{"formula": "CaCoMnGe2 (100)", "sg": "I-4m2, No. 119", "case": "5.9 Å film", "xc": "GAM", "net magnetization [μB/atom]": 0.84}
{"formula": "Ti4MnSe8 (001)", "sg": "F-43m, No. 216", "case": "5.2 Å film", "xc": "DFT (PBEsol)", "net magnetization [μB/atom]": 0.52}